DFT results

1. beta-Ga2O3 (C2/m), interstitial C, charge +4, no free-carrier scattering, 1e20 defects/cm³, averaged over directions: HSE06 (partly with r2SCAN force constants) + T-matrix and Boltzmann transport (remark: the same calculation in r2SCAN missed its lab check on dopants that give free carriers; the defect's scattering is probably a little low; rough, as a distortion around the defect is nearly unstable) κ_L at 200 K 11.2 W/mK, κ_L at 400 K 7.12 W/mK, κ_L at 600 K 5.36 W/mK
2. ZnInGaO4 (R3m), Ce on Ga's site, ordered model, charge +1, no free-carrier scattering, 1e20 defects/cm³, averaged over directions: PBEsol (partly with r2SCAN force constants) + T-matrix and Boltzmann transport (remark: the same calculation in r2SCAN missed its lab check on dopants that give free carriers; the defect's scattering is probably a little low; the real, disordered material conducts heat much less well) κ_L at 200 K 29.1 W/mK, κ_L at 400 K 13.4 W/mK, κ_L at 600 K 8.84 W/mK